{"formula": "Si(110) with an on-top H monolayer (one per top Si) in which F replaces H at an areal density of 4.8 nm⁻²", "case": "recoil ejection of SiF from the surface, one run with SiF recoiling as a unit at an initial 9.502 eV along the outward normal, bound to the surface by 3 Si–Si bonds, its Si starting 1.29 Å below the uppermost atom, 1.25 nm² supercell at 0 K", "xc": "r2SCAN molecular dynamics", "F_restoring on SiF at t = 101.49 fs [eV/Å]": 0.93}